Calculated properties

[r2SCAN+rVV10] CH₃-terminated amorphous SiO₂ (4.1 Si-CH₃ nm⁻²), Al atom (bonded to 2 C and Cl, and to O of the surface) of intact adsorbed AlMe2Cl, coverage 0.69 per nm² (remark: one small patch, and a learned potential made the glass): minimum Al–C bond length = 1.95 Å, largest bonded Al–C distance = 1.96 Å, bonded Al–Cl distance = 2.17 Å, bond length between adsorbate Al and surface O = 2.05 Å, Δz above the uppermost heavy atom of the adsorbate-free surface = 0.5 Å
[r2SCAN+rVV10] CF3 adsorbed on Si(100)-(2×1), with one H on each dimer atom, coverage 0.85 per nm², reacted: split into CF2 (on Si) and F (on Si), 1 C-F bond opened (remark: not checked against measurements; other products may be lower): reactive adsorption energy relative to the gas-phase molecule (negative = exothermic) = -1.66 eV